Computed values

When C$_{8}$H$_{6}$O$_{5}$Zn in C2/c is calculated with r2SCAN+rVV10, the mean Bader charge (Zn) is 1.44 e, the mean Bader charge (H) is 0.28 e, the mean Bader charge (C) is 0.41 e and the mean Bader charge (O) is -1.27 e.
We ran r²SCAN on TaNb2Fe5B2 in P4/mbm and found that its mean Bader charge (Ta) is 0.89 e, its mean Bader charge (Nb) is 1.25 e, its mean Bader charge (Fe) is -0.38 e and its mean Bader charge (B) is -0.75 e.
We ran r²SCAN on PtRh$_{3}$Y$_{2}$ in R$\bar{3}$m and found that its mean Bader charge (Y) is 1.68 e, its mean Bader charge (Rh) is -0.75 e and its mean Bader charge (Pt) is -1.12 e.
We ran r²SCAN on Ga$_{4}$Zn$_{3}$Ba$_{2}$Ge in P$\bar{4}$m2 and found that its mean Bader charge (Ba) is 1.21 e, its mean Bader charge (Zn) is -0.23 e, its mean Bader charge (Ga) is -0.29 e and its mean Bader charge (Ge) is -0.57 e.